Calculated properties

1. am-Ta2O5 with a surface OH concentration of 4.7 per nm², surface O atom (bonded to 2 H and Ta; donating an H bond to O; 2.1 Å below the adsorbate-free surface's top heavy atom) beside reacted acetic acid (split into C2H3O2 (on Ta) and H (on O)), coverage 0.79 per nm²: r2SCAN+rVV10 (remark: one small patch, and a learned potential made the glass; the surface is metastable, as it has a lower form; other products may be lower) shortest O–H bond 0.97 Å, length of the longest oxygen–hydrogen bond 1.02 Å, O–Ta bond length 2.25 Å, H···O distance of the donated hydrogen bond 1.51 Å